First-principles data

the reaction Ta(CH3)2Cl* → Ta(CH3)2* + Cl* on Si-terminated TaSi2(10-12) by harmonic transition-state theory on r2SCAN+rVV10//rev-vdW-DF2 (remark: the same calculation in rev-vdW-DF2 missed its lab check on barriers) => log10 of the backward rate constant in s⁻¹ (300 °C, per site at unit coverages) 8.1
a-InGaZnO₄, O atom (bonded to 2 In, 1 Ga and 1 Zn; to 1 In, 1 Ga and 1 Zn without the defect; 2.78 Å from the defect) at an O vacancy holding two H (charge 0; as two H on metals; the missing O was bonded to 3 In and 1 Zn; nearest metals In at 2.1 Å, In at 2.3 Å, Zn at 2.3 Å, In at 2.4 Å and Zn at 2.9 Å) by HSE06 on r2SCAN geometries (remark: such values missed their lab check; a learned potential made the glass; includes a lasting rearrangement of the glass) => quadrupole coupling C_Q of ¹⁷O -2.13 MHz
monoclinic hafnium oxide (space group P2₁/c), Ba_Hf, spin state with total moment 1 μB for defect charge -1 and 0 μB for defect charge -2 by HSE06 hybrid DFT (remark: one charge is never the lowest (negative U); such values missed their lab check) => relaxation energy (charge -1, from the geometry of charge -2) 1.19 eV, Huang Rhys factor (charge -1, from the geometry of charge -2) 48, effective phonon energy (charge -1, along the -1/-2 configuration coordinate) 21 meV, relaxation energy (charge -2, from the geometry of charge -1) 1.62 eV, Huang Rhys factor (charge -2, from the geometry of charge -1) 64, effective phonon energy (charge -2, along the -1/-2 configuration coordinate) 22 meV
the gas-phase dissociative ionization e⁻ + MoBr2(CO)2 → MoBr2(CO) + CO⁺ + 2 e⁻ by CCSD(T)//ωB97X-D3(BJ) (remark: not checked against measurements) => thermochemical threshold energy at 0 K 15.71 eV